DFT results

Compound & Symmetry & System & Method & Result \\
\hline
NaBiTe2 & P3m1 & - & DFT-PBE & computed VBM–CBM gap 1.0 eV \\
NbMoSe$_{2}$S$_{2}$ & #187 & 2 + 2 superlattice & PBE+D3(BJ) & density 5.959 g/cm3; mean nearest-neighbor separation 2.496 Å; unit-cell parameter a 3.290 Å; c 12.21 Å; average distance from S to its 3 nearest neighbors 2.463 Å; average distance from Se to its 3 nearest neighbors 2.528 Å \\